DFT results

[PBEsol] Au at the Σ5 (001) twist grain boundary in bcc Mo, 1 solute atom per 0.99 nm² (remark: only its sign in r2SCAN was checked against measurements): Rice-Wang embrittlement energy per solute atom, signed negative for embrittlers and positive for cohesion enhancers, solute not redistributed after cleavage = -1.40 eV